Calculated properties

ordered RhZn2Ge0.5Si0.5 (space group P-6m2, hexagonal) was studied in PBEsol, where its formation energy from the elements equals -0.37 eV per atom.